DFT results

NbAuAl [I4mm] was studied in HISS, where its calculated band gap equals 0.00 eV.
Within HSE06, B₄N₂PAs [P3m1] (pressure: 12 GPa) is found to have a calculated band gap of 0.00 eV.